First-principles data

We ran PBEsol on famatinite Cu$_3$SbS$_4$ (+2.4% isotropic strain within the (100) plane) and found that its lowest zone-center optical phonon frequency (negative if imaginary) is 76.09 cm^-1.